rSCAN run on Ge2STe (space group P21/m), (010) surface, 10.0 Å film finished: ionization potential = 5.09 eV
r²SCAN run on orthorhombic ordered Cd0.5Zn0.5S0.75Se0.25 (space group Fmm2), neutral missing S atom (site 2 of 2), 32-atom cell, μi = μi(pure element) finished: formation energy = 3.10 eV